(Sc, P) co-doped rutile TiO2 with 1 Sc and 1 P on Ti sites in 8 formula units (Cm symmetry, lowest in energy of the configurations tested, zero-stress cell, axes as in ideal rutile (a ≤ b), single domain at constant strain and 0 K) was studied in LDA (remark: the same calculation in r2SCAN+rVV10 missed its lab check; the cell is polar, so this may be a frozen ferroelectric's response; undoped rutile TiO2 comes out much too soft), where its orientationally averaged static dielectric constant equals 88.9, its εs along a equals 97.7, its zero-frequency dielectric constant for E ∥ b equals 97.7 and its static dielectric constant along c equals 71.2. the tetragonal (P42/nmc) phase of Hf0.5Zr0.5O2 doped with Al on 6.25% of cation sites, with 1.56% of the O sites vacant for charge compensation (σ = 0, single SQS configuration, Hf15Zr15Al2O63) was studied in PBEsol (remark: the same calculation in r2SCAN+rVV10 missed its lab check; the cell is held, and may deform if free; linear only in small fields; functionals disagree widely), where its average low-frequency dielectric constant at constant strain equals 50.3, its lowest principal low-frequency permittivity at constant strain, electronic plus ionic equals 20.2, its intermediate principal static dielectric constant at constant strain equals 51.2 and its largest principal static dielectric constant at fixed strain equals 79.5. monoclinic (P21/c) Hf0.5Zr0.5O2 with Ga on 6.25% of the cation sites and compensating vacancies on 1.56% of the O sites (clamped to the polar phase's (111) plane at +3% biaxial strain, in its own lowest orientation, one quasi-random Hf15Zr15Ga2O63 cell) was studied in r²SCAN (remark: not checked against measurements), where its average low-frequency dielectric constant at constant strain equals 21.2, its static permittivity normal to the film at fixed strain, with its long axis at about 55° to the film's normal, its twofold axis at about 55° to the film's normal and the normal within its obtuse angle equals 20.4, its tr(ε∞)/3 equals 4.76, its lowest principal low-frequency permittivity at constant strain, electronic plus ionic equals 18.0, its intermediate principal static dielectric constant at constant strain equals 20.7 and its largest principal static dielectric constant at fixed strain equals 25.1. tetragonal (P42/nmc) HfO2 with W on 12.5% of the cation sites and compensating vacancies on 6.25% of the cation sites (stress-free, one quasi-random Hf26W4O64 cell) was studied in HSE06 (remark: the same calculation in r2SCAN+rVV10 missed its lab check; the tetragonal cell is distorted, and is tetragonal only on average), where its average low-frequency dielectric constant at constant strain equals 26.6, its lowest principal low-frequency permittivity at constant strain, electronic plus ionic equals 23.8, its intermediate principal static dielectric constant at constant strain equals 26.7 and its largest principal static dielectric constant at fixed strain equals 29.1. Within LDA, (La, Mo) co-doped rutile TiO2 with 2 La and 1 Mo on Ti sites in 8 formula units (minimum-energy configuration among those tried, relaxed to σ = 0, SG P1, ideal rutile axes a ≤ b, one domain, 0 K, constant strain) (remark: the same calculation in r2SCAN+rVV10 missed its lab check; the rutile cell is partly reconstructed; the cell is polar, so this may be a frozen ferroelectric's response; undoped rutile TiO2 comes out much too soft) is found to have an orientationally averaged static dielectric constant of 30.3, an εs along a of 33.3, a zero-frequency dielectric constant for E ∥ b of 35.0 and a static dielectric constant along c of 22.7. Within PBEsol, rs-MgO (16-f.u. supercell, 2 Mg replaced with Sr) (one quasi-random cell, stress-free, space group Fmmm, pseudocubic axes a ≤ b ≤ c, single domain at 0 K and fixed strain) (remark: the same calculation in r2SCAN+rVV10 missed its lab check; r2SCAN+rVV10 misses the rise in permittivity seen in real (Be,Mg)O films) is found to have an orientationally averaged static dielectric constant of 17.9, an εs along a of 16.9, a zero-frequency dielectric constant for E ∥ b of 16.9 and a static dielectric constant along c of 20.0. (Al, Sb) co-doped rutile TiO2 with 1 Al and 1 Sb on Ti sites in 8 formula units (Cm symmetry, lowest in energy of the configurations tested, zero-stress cell, axes as in ideal rutile (a ≤ b), single domain at constant strain and 0 K) was studied in PBEsol (remark: the same calculation in r2SCAN+rVV10 missed its lab check; functionals disagree on whether it's polar; the cell is polar, so this may be a frozen ferroelectric's response; undoped rutile TiO2 comes out much too soft), where its orientationally averaged static dielectric constant equals 163, its εs along a equals 157, its zero-frequency dielectric constant for E ∥ b equals 157 and its static dielectric constant along c equals 176. Sc-substituted m-phase ZrO2 (P21/c) with a Sc cation fraction of 6.25% and a compensating O-vacancy fraction of 1.56% (lattice-matched to the polar phase's (001) plane under -3% biaxial strain, own minimum-energy orientation, cation disorder from a single Zr30Sc2O63 SQS) was studied in PBEsol (remark: not checked against measurements), where its average low-frequency dielectric constant at constant strain equals 19.0, its strain-clamped static relative permittivity normal to the film, longest cell axis out of plane and unique twofold axis in plane equals 16.4, its tr(ε∞)/3 equals 5.29, its lowest principal low-frequency permittivity at constant strain, electronic plus ionic equals 16.3, its intermediate principal static dielectric constant at constant strain equals 19.8 and its largest principal static dielectric constant at fixed strain equals 20.8. Within r2SCAN+rVV10, the tetragonal (P42/nmc) phase of Hf0.5Zr0.5O2 doped with Lu on 6.25% of cation sites, with 1.56% of the O sites vacant for charge compensation (lattice-matched to the polar phase's (111) plane under +2% biaxial strain, own minimum-energy orientation, cation disorder from a single Hf15Zr15Lu2O63 SQS) (remark: this method missed its lab check; the tetragonal cell is distorted, and is tetragonal only on average) is found to have an average low-frequency dielectric constant at constant strain of 37.6, a static permittivity normal to the film at fixed strain, with its fourfold axis at about 55° to the film's normal of 25.1, a lowest principal low-frequency permittivity at constant strain, electronic plus ionic of 20.4, an intermediate principal static dielectric constant at constant strain of 29.7 and a largest principal static dielectric constant at fixed strain of 62.8. polar orthorhombic (Pca21) ZrO2 with Sr on 3.12% of the cation sites and compensating vacancies on 1.56% of the O sites ((001) film at -2% biaxial strain, one quasi-random Zr31SrO63 cell) was studied in r²SCAN (remark: not checked against measurements), where its average low-frequency dielectric constant at constant strain equals 24.2, its κ along the surface normal of the film (static, fixed strain) equals 27.4, its tr(ε∞)/3 equals 4.98, its κ along the long axis a (static, fixed strain) equals 20.7, its εb at fixed strain (static) equals 24.4 and its low-frequency dielectric constant along [001], the polar axis, at constant strain equals 27.4. P42/nmc HfO2 containing 3.12% uncompensated V_O per O site (pseudomorphic to the polar phase's (111) plane biaxially strained by -2%, adopting its own minimum-energy orientation, Hf32O62 cell) was studied in r²SCAN (remark: the same calculation in r2SCAN+rVV10 missed its lab check; the tetragonal cell is distorted, and is tetragonal only on average), where its average low-frequency dielectric constant at constant strain equals 22.8, its static permittivity normal to the film at fixed strain, with its fourfold axis at about 55° to the film's normal equals 18.4, its lowest principal low-frequency permittivity at constant strain, electronic plus ionic equals 15.9, its intermediate principal static dielectric constant at constant strain equals 21.3 and its largest principal static dielectric constant at fixed strain equals 31.1. Within r²SCAN, the tetragonal (P42/nmc) phase of ZrO2 doped with Er on 6.25% of cation sites, with 1.56% of the O sites vacant for charge compensation (lattice-matched to the polar phase's (111) plane under -2% biaxial strain, own minimum-energy orientation, cation disorder from a single Zr30Er2O63 SQS) (remark: the same calculation in r2SCAN+rVV10 missed its lab check; the tetragonal cell is distorted, and is tetragonal only on average) is found to have an average low-frequency dielectric constant at constant strain of 41.1, a static permittivity normal to the film at fixed strain, with its fourfold axis at about 55° to the film's normal of 50.9, a lowest principal low-frequency permittivity at constant strain, electronic plus ionic of 19.9, an intermediate principal static dielectric constant at constant strain of 37.8 and a largest principal static dielectric constant at fixed strain of 65.6. Within r²SCAN, tetragonal (P42/nmc) Hf0.5Zr0.5O2 with Ge on 3.12% of the cation sites and uncompensated vacancies on 1.56% of the O sites (stress-free, one quasi-random Zr16Hf15GeO63 cell) (remark: the same calculation in r2SCAN+rVV10 missed its lab check; the tetragonal cell is distorted, and is tetragonal only on average; functionals disagree widely) is found to have an average low-frequency dielectric constant at constant strain of 36.8, a lowest principal low-frequency permittivity at constant strain, electronic plus ionic of 21.0, an intermediate principal static dielectric constant at constant strain of 40.8 and a largest principal static dielectric constant at fixed strain of 48.7. Within HSE06, t-phase Hf0.5Zr0.5O2 (space group P42/nmc) with 12.5 cation% Ce (σ = 0, single SQS configuration, Hf14Zr14Ce4O64) (remark: the same calculation in r2SCAN+rVV10 missed its lab check) is found to have an average low-frequency dielectric constant at constant strain of 64.2, a lowest principal low-frequency permittivity at constant strain, electronic plus ionic of 20.2, an intermediate principal static dielectric constant at constant strain of 80.0 and a largest principal static dielectric constant at fixed strain of 92.2. ZrO2 in space group Pca2₁ (No. 29) ((101) growth plane, 0% biaxial strain) was studied in r²SCAN (remark: not checked against measurements), where its average low-frequency dielectric constant at constant strain equals 25.8, its κ along the surface normal of the film (static, fixed strain) equals 24.8, its tr(ε∞)/3 equals 5.04, its κ along the long axis a (static, fixed strain) equals 21.9, its εb at fixed strain (static) equals 28.1 and its low-frequency dielectric constant along [001], the polar axis, at constant strain equals 27.6. Within LDA, rutile-structured TiO2 ((111)-oriented single-domain C2/m film, biaxial misfit strain um = -2%, parent rutile axes ordered a ≤ b, 0 K, fixed-strain boundary conditions) (remark: the same calculation in r2SCAN+rVV10 missed its lab check; functionals disagree on whether it's polar; undoped rutile TiO2 comes out much too soft) is found to have an orientationally averaged static dielectric constant of 234, a static εr perpendicular to the film surface of 439, an εs along a of 216, a zero-frequency dielectric constant for E ∥ b of 216 and a static dielectric constant along c of 269. Within HSE06, P21/c HfO2 co-doped with 12.5% Gd and 6.25% Si on the cation sublattice, charge-compensated by vacancies on 3.12% of O sites (σ = 0, single SQS configuration, Hf26Gd4Si2O62) is found to have an average low-frequency dielectric constant at constant strain of 16.6, a lowest principal low-frequency permittivity at constant strain, electronic plus ionic of 14.5, an intermediate principal static dielectric constant at constant strain of 16.6 and a largest principal static dielectric constant at fixed strain of 18.6. tetragonal (P42/nmc) Hf0.5Zr0.5O2 with Sc on 6.25% of the cation sites, compensating vacancies on 1.56% of the O sites and uncompensated vacancies on 3.12% of the O sites (stress-free, one quasi-random Hf15Zr15Sc2O61 cell) was studied in r²SCAN (remark: the same calculation in r2SCAN+rVV10 missed its lab check; the tetragonal cell is distorted, and is tetragonal only on average), where its average low-frequency dielectric constant at constant strain equals 48.8, its lowest principal low-frequency permittivity at constant strain, electronic plus ionic equals 20.0, its intermediate principal static dielectric constant at constant strain equals 44.1 and its largest principal static dielectric constant at fixed strain equals 82.2. Within LDA, tin-doped monoclinic ZrO2, S.G. P21/c, 6.25% cation-site doping, 1.56% of O sites vacant and uncompensated (σ = 0, single SQS configuration, Zr30Sn2O63) (remark: not checked against measurements) is found to have an average low-frequency dielectric constant at constant strain of 20.3, a tr(ε∞)/3 of 5.43, a lowest principal low-frequency permittivity at constant strain, electronic plus ionic of 16.6, an intermediate principal static dielectric constant at constant strain of 21.0 and a largest principal static dielectric constant at fixed strain of 23.2. Within LDA, P21/c-phase ZrO2 with 3.12% of the cation sites taken by Ta and 1.56% of the anion sites taken by N (σ = 0, single SQS configuration, Zr31TaO63N) is found to have an average low-frequency dielectric constant at constant strain of 19.8, a lowest principal low-frequency permittivity at constant strain, electronic plus ionic of 16.0, an intermediate principal static dielectric constant at constant strain of 20.8 and a largest principal static dielectric constant at fixed strain of 22.5. monoclinic (P21/c) HfO2 with Sr on 3.12% of the cation sites and compensating vacancies on 1.56% of the O sites (clamped to the polar phase's (111) plane at +3% biaxial strain, in its own lowest orientation, one quasi-random Hf31SrO63 cell) was studied in LDA (remark: not checked against measurements), where its average low-frequency dielectric constant at constant strain equals 18.6, its static permittivity normal to the film at fixed strain, with its long axis at about 55° to the film's normal, its twofold axis at about 55° to the film's normal and the normal within its obtuse angle equals 19.0, its tr(ε∞)/3 equals 5.05, its lowest principal low-frequency permittivity at constant strain, electronic plus ionic equals 15.3, its intermediate principal static dielectric constant at constant strain equals 19.6 and its largest principal static dielectric constant at fixed strain equals 20.8. Pca2₁ HfO2 with Ce on 6.25% of cation sites, the dopants filling neighbouring cation planes one after another along b (Hf30Ce2O64 supercell, cell shape and volume relaxed to zero stress) was studied in r2SCAN+rVV10, where its average low-frequency dielectric constant at constant strain equals 22.2, its κ along the long axis a (static, fixed strain) equals 19.7, its εb at fixed strain (static) equals 23.9 and its low-frequency dielectric constant along [001], the polar axis, at constant strain equals 23.0. polar Pca2₁ ZrO2 containing Ca on 3.12% of cation sites together with compensating O-site vacancies on 1.56% of O sites ((111)-oriented film at +3% biaxial strain, single Zr31CaO63 special quasirandom structure) was studied in LDA (remark: not checked against measurements), where its average low-frequency dielectric constant at constant strain equals 31.6, its κ along the surface normal of the film (static, fixed strain) equals 32.6, its tr(ε∞)/3 equals 5.41, its κ along the long axis a (static, fixed strain) equals 23.1, its εb at fixed strain (static) equals 32.5 and its low-frequency dielectric constant along [001], the polar axis, at constant strain equals 39.3. Within LDA, polar orthorhombic (Pca21) Hf0.5Zr0.5O2 with Ce on 6.25% of the cation sites ((001)-oriented film at +2% biaxial strain, single Hf15Zr15Ce2O64 special quasirandom structure) (remark: not checked against measurements) is found to have an average low-frequency dielectric constant at constant strain of 26.2, a κ along the surface normal of the film (static, fixed strain) of 26.4, a tr(ε∞)/3 of 5.51, a κ along the long axis a (static, fixed strain) of 22.7, an εb at fixed strain (static) of 29.6 and a low-frequency dielectric constant along [001], the polar axis, at constant strain of 26.4. Within r2SCAN+rVV10 with PBEsol's Born charges and ε∞, (La, Li) co-doped anatase TiO2 (2 La_Ti + 2 Li_i in 8 f.u.) (most stable configuration found, cell and ions fully relaxed, P-1 symmetry, ideal anatase axes (a ≤ b), single-domain response at fixed strain, T = 0 K) (remark: this method missed its lab check; the anatase cell is partly reconstructed) is found to have an orientationally averaged static dielectric constant of 41.7, an εs along a of 57.4, a zero-frequency dielectric constant for E ∥ b of 38.6 and a static dielectric constant along c of 29.1. rutile-structured TiO2 (epitaxial (111) film retaining 50% of the pseudomorphic strain on IrO2, space group C2/m, indexed on the ideal rutile cell with a ≤ b, monodomain, fixed strain, T = 0 K) was studied in PBEsol (remark: the same calculation in r2SCAN+rVV10 missed its lab check; undoped rutile TiO2 comes out much too soft), where its orientationally averaged static dielectric constant equals 327, its static εr perpendicular to the film surface equals 365, its εs along a equals 171, its zero-frequency dielectric constant for E ∥ b equals 171 and its static dielectric constant along c equals 640. Within r²SCAN, tetragonal (P42/nmc) HfO2 with Ba on 3.12% of the cation sites and compensating vacancies on 1.56% of the O sites (clamped to the polar phase's (001) plane at -1% biaxial strain, in its own lowest orientation, one quasi-random Hf31BaO63 cell) (remark: the same calculation in r2SCAN+rVV10 missed its lab check; the tetragonal cell is distorted, and is tetragonal only on average) is found to have an average low-frequency dielectric constant at constant strain of 34.5, a static permittivity normal to the film at fixed strain, with its fourfold axis in the film's plane of 34.3, a lowest principal low-frequency permittivity at constant strain, electronic plus ionic of 25.6, an intermediate principal static dielectric constant at constant strain of 32.1 and a largest principal static dielectric constant at fixed strain of 45.6. Within HSE06, the tetragonal (P42/nmc) phase of Hf0.5Zr0.5O2 doped with In on 18.8% of cation sites, with 4.69% of the O sites vacant for charge compensation (σ = 0, single SQS configuration, Hf13Zr13In6O61) (remark: the same calculation in r2SCAN+rVV10 missed its lab check; the tetragonal cell is distorted, and is tetragonal only on average; nearer to cubic than to tetragonal) is found to have an average low-frequency dielectric constant at constant strain of 31.1, a lowest principal low-frequency permittivity at constant strain, electronic plus ionic of 23.2, an intermediate principal static dielectric constant at constant strain of 27.8 and a largest principal static dielectric constant at fixed strain of 42.5. polar Pca2₁ Hf0.5Zr0.5O2 containing Gd on 12.5% of cation sites together with compensating O-site vacancies on 3.12% of O sites (σ = 0, single SQS configuration, Hf14Zr14Gd4O62) was studied in LDA, where its average low-frequency dielectric constant at constant strain equals 24.7, its κ along the long axis a (static, fixed strain) equals 21.1, its εb at fixed strain (static) equals 25.0 and its low-frequency dielectric constant along [001], the polar axis, at constant strain equals 28.1. tetragonal ZrO2 in P42/nmc with Y at 3.12% and Ga at 3.12% of the cation sites and O vacancies at 1.56% of the O sites for charge neutrality (σ = 0, single SQS configuration, Zr30YGaO63) was studied in HSE06 (remark: the same calculation in r2SCAN+rVV10 missed its lab check), where its average low-frequency dielectric constant at constant strain equals 43.9, its lowest principal low-frequency permittivity at constant strain, electronic plus ionic equals 19.8, its intermediate principal static dielectric constant at constant strain equals 53.5 and its largest principal static dielectric constant at fixed strain equals 58.3. Within LDA, tetragonal (P42/nmc) Hf0.5Zr0.5O2 with Ba on 3.12% of the cation sites and compensating vacancies on 1.56% of the O sites (clamped to the polar phase's (111) plane at -2% biaxial strain, in its own lowest orientation, one quasi-random Zr16Hf15BaO63 cell) (remark: the same calculation in r2SCAN+rVV10 missed its lab check; the tetragonal cell is distorted, and is tetragonal only on average) is found to have an average low-frequency dielectric constant at constant strain of 29.2, a static permittivity normal to the film at fixed strain, with its fourfold axis at about 55° to the film's normal of 31.6, a lowest principal low-frequency permittivity at constant strain, electronic plus ionic of 22.6, an intermediate principal static dielectric constant at constant strain of 31.4 and a largest principal static dielectric constant at fixed strain of 33.4. Within PBEsol, polar Pca2₁ HfO2 containing Mg on 6.25% of cation sites together with compensating O-site vacancies on 3.12% of O sites (σ = 0, single SQS configuration, Hf30Mg2O62) is found to have an average low-frequency dielectric constant at constant strain of 21.9, a κ along the long axis a (static, fixed strain) of 19.4, an εb at fixed strain (static) of 23.1 and a low-frequency dielectric constant along [001], the polar axis, at constant strain of 23.2.